tantalum metal (Ta) in Im-3m, interstitial Mn diffusion
functional: DFT-r2SCAN
remark: not checked against measurements; a lower path may be missing
highest saddle-point energy along the Mn diffusion path relative to bulk Mn: 3.52 eV

moly disilicide (MoSi₂) in I4/mmm, interstitial Sn diffusion
functional: RPBE on r2SCAN geometries
remark: not checked against measurements; may not be converged with the cell's size; a lower, disordered structure isn't counted
highest saddle-point energy along the Sn diffusion path relative to bulk Sn: 9.43 eV

TiB2 in P6/mmm, Co migration by the interstitial mechanism
functional: PBEsol on r2SCAN geometries
remark: not checked against measurements; may not be converged with the cell's size
highest saddle-point energy along the Co diffusion path relative to bulk Co: 7.12 eV

W in Pm-3n, Co migration by the interstitial mechanism
functional: PBEsol on r2SCAN geometries
remark: not checked against measurements
highest saddle-point energy along the Co diffusion path relative to bulk Co: 5.10 eV

WSi2 in I4/mmm, Au migration by the interstitial mechanism
functional: DFT-r2SCAN
remark: not checked against measurements; may not be converged with the cell's size
highest saddle-point energy along the Au diffusion path relative to bulk Au: 8.12 eV